| Crystal | Symmetry | Case | Method | Remark | ω_max(Γ) [cm⁻¹] |
|---|---|---|---|---|---|
| Se₄TeZn₅ | I-4m2 | under biaxial strain of +1% in the (100) plane | DFT-r2SCAN | without LO-TO splitting | 232 |
| B₂PSb | R3m | - | MACE-MPA-0 (machine-learned potential) | without LO-TO splitting | 563 |
| CoIrMoW | Pmmm | under biaxial strain of +1.2% in the (001) plane | HISS | without LO-TO splitting | 239 |
| NaIn2I3 | Immm | - | DFT-r2SCAN | without LO-TO splitting | 129 |
| MgCu4In | F-43m | - | PET-OMat-S (machine-learned potential) | without LO-TO splitting | 299 |
| MgZnS2 | I-42d | +3% uniaxial strain along [110] | DFT-HSE06 | without LO-TO splitting | 342 |
| Sc3Cu2Al | P4/mmm | - | PET-OMat-S (machine-learned potential) | without LO-TO splitting | 277 |
| Au₃Cu₅ | Cmmm | - | DFT-HSE06 | without LO-TO splitting | 195 |
| arsenopyrite-type iridium pernitride | - | uniaxial strain ε = -1.5% along [100] | DFT-PBEsol | without LO-TO splitting | 902 |
| Mg4RhAg | P4/mmm | - | AM05 | without LO-TO splitting | 348 |
| Pb₂SeSn₂Te₃ | R3m | - | PBEsol0 | without LO-TO splitting | 147 |
| AlN₃Sc₂ | I4/mmm | uniaxial strain ε = +1.5% along [001] | DFT-PBEsol | without LO-TO splitting | 686 |
| Ga2Al3N3P2 | R3m | at 2.5 GPa | SevenNet-0 (machine-learned potential) | without LO-TO splitting | 693 |
| Ge2TiNbO6 | R3 | - | r2SCAN+rVV10 | without LO-TO splitting | 687 |
| Al₅Sb₃Te₃ | Pmm2 | - | DFT-PBEsol | without LO-TO splitting | 353 |
| Al3B2NAs4 | R3m | - | DFT-r2SCAN | without LO-TO splitting | 694 |